DFT results

Compound; Symmetry; System; Theory; Remark; Result
bare W(110); -; C atom (bonded to 2 H and 2 C) of intact adsorbed (2,4-dimethylpentadienyl)(ethylcyclopentadienyl)ruthenium, coverage 0.88 per nm²; RPBE ΔSCF on r2SCAN+rVV10 geometries; "not checked against measurements; partly dissociated, with a bond stretched by over 18%"; core-level C 1s binding-energy shift (relative to C bonded to 2 H and 2 C in gaseous Ru(EtCp)(dmpd), after adding the adsorbate-free surface's work function) -0.72 eV
ruthenium; Fm3̄m, #225; zirconium replacing ruthenium at the intrinsic stacking fault on the (111) plane, relative to the bulk site; PBEsol on rescaled r2SCAN geometries (VASP); not checked against measurements; "site energy at 1.1 Å from the fault center (hexagonal stacking) 0.455 eV; site energy at 3.2 Å from the fault center (cubic stacking) 0.078 eV; site energy at 5.4 Å from the fault center (cubic stacking) -0.089 eV"
bare CoSi2(111), ending in a Si-Co-Si trilayer; -; "Si atom (in SiH3; bonded to 3 H, and to Co of the surface) of reacted SiH4 (split into SiH3 (on Co) and H (on Co and Si)), coverage 0.91 per nm²"; PBEsol ΔSCF on r2SCAN+rVV10 geometries; "its lab check passed, but had no case like this; other products may be lower"; "Fermi-referenced Si 2p3/2 XPS binding energy calibrated to a single measured peak 99.25 eV; Si 2p3/2 binding energy shift relative to the substrate peak -0.33 eV"
aqueous cleavage of the Si-O bond of SiF3-OSO2OH (a cluster model of SiO2 in sulfuric acid) by HF with H3O⁺; -; 1 M pre-complexed etchant, +3 explicit H2O, associative route; LC-ωPBE-D3(BJ)/SMD//B3LYP-D4; "this method missed its lab check; the change with temperature is unreliable"; per-bond log10 TST rate (rate in s⁻¹) for 1 M preassociated etchant at T = 80 °C 9.0
H2NCH2CH2NH2-assisted aqueous reaction SiF₃-N(SiH₃)₂ + H2O (Si–N cleavage, silicon nitride cluster model); -; extra explicit waters: 3, etchant: 1 M, mechanism: associative; LC-ωPBE-D3(BJ)/SMD//B3LYP-D4; this method missed its lab check; "free energy of the adduct INT4 relative to the isolated reactants at 25 °C -39.4 kJ mol⁻¹; Gibbs free energy of the fifth transition state (Si–N bond cleavage) relative to the separated reactants at 25 °C -33.6 kJ mol⁻¹; ΔG of the product complex vs. separated reactants (25 °C) -83.5 kJ mol⁻¹"
gaseous [YMe3]2; -; -; PBE0-D3(BJ); -; "shortest centre–ligand Y–C bond length 2.360 Å; longest Y-C bond length, centre to ligand 2.586 Å; intrinsic atomic orbital charge on the central Y 1.24 e; QTAIM atomic charge q(Y) at the central atom 1.96 e; interatomic distance between the two central atoms 2.680 Å"
am-InGaZnO₄; -; "Zn atom (bonded to 3 O and 1 H; to 4 O without the defect; 1.79 Å from the defect) at interstitial H (charge -1; as H on metal; nearest metals Ga at 1.7 Å, Zn at 1.8 Å, Ga at 2.9 Å, Zn at 2.9 Å and Ga at 3.2 Å)"; LAK on r2SCAN geometries; "such values missed their lab check; a learned potential made the glass; usually not the lowest form at this charge"; C_Q (e²qQ/h) of ⁶⁷Zn 24.8 MHz
fluorine-modified NiSi(010) (initially bare, 14.2 adsorbed F/nm², Pnma indexing with b as the smallest lattice constant); -; reaction 1/2 F2(g) → F(surface), 1.13 nm² supercell; RPBE//r2SCAN+rVV10; "not checked against measurements; a rebuilt layer, which a real surface needn't reach; the starting surface has a lower form"; "cumulative average reaction energy up to this coverage, starting from zero -3.64 eV; incremental reaction energy, averaged from 10.6 per nm² up to this coverage -3.54 eV"
Ir(CH3C(CH2)CH3)F5 adsorbed on Al/Ir-terminated IrAl(110); -; -; RPBE//rev-vdW-DF2; the same calculation in rev-vdW-DF2 missed its lab check; energy of formation from Ir(s), CH₄(g), HF(g) and H₂(g) 5.49 eV
gaseous Ir(acac)(CO)2; -; name: (acetylacetonato)dicarbonyliridium; ωB97M-V without VV10//ωB97X-D3(BJ); not checked against measurements; mean static electronic polarizability ⟨α⟩ 20.7 Å^3
gas-phase reaction TaBr5 + H2O → TaBr4(OH) + HBr; -; -; ωB97M(2)//PBE0-D3(BJ); not checked against measurements; ΔrH(298 K) -1.3 kJ mol⁻¹
amorphous In-Zn-O with In:Zn = 1:1; -; "Zn atom (neighbours O at 1.93, 1.93 and 1.93 Å; nearest metal In at 2.95 Å; 1.82 Å from the defect) at an O vacancy (charge +1; the missing O was bonded to 3 In and 1 Zn; nearest metals Zn at 1.8 Å, In at 2.1 Å, In at 2.1 Å, In at 2.9 Å and In at 3.1 Å)"; r²SCAN; "not checked against measurements; a learned potential made the glass; it may ionize in a larger cell; the isotropic part lacks core polarization; this form is never the stable one in HSE06"; "isotropic part of the ⁶⁷Zn hyperfine interaction 134 MHz; smallest-magnitude principal value of the ⁶⁷Zn hyperfine tensor 124 MHz; zinc-67 principal hyperfine parameter A of intermediate magnitude 128 MHz; zinc-67 principal hyperfine parameter A of largest magnitude 151 MHz"